DFT results

We ran PBEsol on Cu₇Hg (space group Fm3̄m) and found that its electronic density of states near the Fermi level (within about 0.2 eV) is 0.309 states/eV per atom, its polycrystalline shear modulus in the Voigt-Reuss-Hill approximation is 38.79 GPa, its VRH-averaged elastic modulus E is 107.3 GPa, its elastic stiffness c11 is 176.4 GPa, its elastic stiffness c12 is 140.3 GPa and its elastic stiffness c44 is 64.34 GPa.
We ran vdW-DF3-opt1 on Mo₅Nb (space group Cmmm) and found that its electronic density of states near the Fermi level (within about 0.2 eV) is 0.553 states/eV per atom.
When Mo2CoGe (space group F-43m) is calculated with PBEsol, the electronic density of states near the Fermi level (within about 0.2 eV) is 0.761 states/eV per atom, the average Fermi velocity is 2.697 10⁵ m/s, the spin polarisation of the electronic states near the Fermi level is 56.72 % and the maximum spin magnetic moment on a single atom is 0.714 Bohr magnetons.
When Hf2FeIr3 (space group Cmmm) is calculated with AM05, the electronic density of states near the Fermi level (within about 0.2 eV) is 0.852 states/eV per atom, the spin polarisation of the electronic states near the Fermi level is -54.58 % and the maximum spin magnetic moment on a single atom is 2.471 Bohr magnetons.
When FeIr3Ni2 (space group Cmmm) (on the lattice of FeCo3Ni2) is calculated with LDA, the electronic density of states near the Fermi level (within about 0.2 eV) is 1.044 states/eV per atom, the spin polarisation of the electronic states near the Fermi level is -3.43 % and the maximum spin magnetic moment on a single atom is 1.520 Bohr magnetons.
When B2 ZnCu ((111) plane strained biaxially by +1.5%, remaining dimensions unchanged) is calculated with WC, the electronic density of states near the Fermi level (within about 0.2 eV) is 0.248 states/eV per atom, the average Fermi velocity is 12.91 10⁵ m/s, the strain energy is 4.257 meV per atom and the mean in-plane normal stress in the tension-positive convention is 4.450 GPa.
We ran r2SCAN on Al₂In₂NAs₃ (space group P3m1) and found that its electronic density of states near the Fermi level (within about 0.2 eV) is 0.078 states/eV per atom.
We ran r2SCAN+SOC on B19 PdTi and found that its electronic density of states near the Fermi level (within about 0.2 eV) is 1.047 states/eV per atom and its average Fermi velocity is 3.203 10⁵ m/s.
We ran PBEsol+SOC on NiCoBa₂Sb₂ (space group P6̄m2) and found that its electronic density of states near the Fermi level (within about 0.2 eV) is 1.077 states/eV per atom, its maximum spin magnetic moment on a single atom is 1.119 Bohr magnetons and its largest orbital moment magnitude on any atom is 0.155 Bohr magnetons.
When ordered PbGe₀.₄Sn₀.₆ (space group Imm2) (+1% (010) biaxial strain) is calculated with MS1, the electronic density of states near the Fermi level (within about 0.2 eV) is 0.218 states/eV per atom.
When Ca2Cu3As (space group R-3m) is calculated with PBEsol, the electronic density of states near the Fermi level (within about 0.2 eV) is 0.497 states/eV per atom.
When ThSe₂ (space group P4/nmm) is calculated with LDA, the electronic density of states near the Fermi level (within about 0.2 eV) is 0.236 states/eV per atom.